First-principles data

- orthorhombic Pd₅Sn₂ in Ibam, orthorhombic: r2SCAN meta-GGA mean interband ε″ (800–2500 nm) 33
- rhombohedral P₂Te₄Ti₅ in R3̄m, rhombohedral: r²SCAN+rVV10 mean interband ε″ (800–2500 nm) 36
- monoclinic Sc₂Si₂Zn in C2/m, monoclinic: r2SCAN meta-GGA mean interband ε″ (800–2500 nm) 34
- tetragonal Au₂Cu₄Pt in I4/mmm, tetragonal: r2SCAN meta-GGA mean interband ε″ (800–2500 nm) 40
- orthorhombic Ba₂GeSe in Cmcm, orthorhombic: r²SCAN+rVV10 mean interband ε″ (800–2500 nm) 4.9
- orthorhombic La₂SnZn₅ in Cmcm, orthorhombic: r2SCAN meta-GGA mean interband ε″ (800–2500 nm) 35
- Fe3Co5 in Fmmm: r2SCAN meta-GGA mean interband ε″ (800–2500 nm) 17
- tetragonal HfIrPd₂ in P4/mmm, tetragonal: r2SCAN meta-GGA mean interband ε″ (800–2500 nm) 21
- La2Pt6Si in P-3m1: r2SCAN meta-GGA mean interband ε″ (800–2500 nm) 31
- monoclinic La₃Rh₂Si₄ in C2/m, monoclinic: r2SCAN meta-GGA mean interband ε″ (800–2500 nm) 31
- CuZn3 in P63/mmc: r2SCAN meta-GGA mean interband ε″ (800–2500 nm) 2.5
- trigonal CaGe₂Ni₂Sc in P3̄m1, trigonal: r2SCAN meta-GGA mean interband ε″ (800–2500 nm) 17